First-principles data

| Crystal | Space group | System | Method | Remark | Result |
|---|---|---|---|---|---|
| α-Ti | P63/mmc | O migration by the interstitial mechanism, path: the lowest for long-range travel | DFT-r2SCAN | - | migration barrier E<sub>m</sub> 2.25 eV |
| sulfur substituted for silicon at the (111) twin boundary in MnP-structured NiSi | - | substitutional at a Si site 1.1 Å from the GB plane, one solute per 1.14 nm² | DFT-r2SCAN | not checked against measurements | segregation energy relative to a substitutional site in bulk NiSi (negative = favorable segregation) -0.56 eV |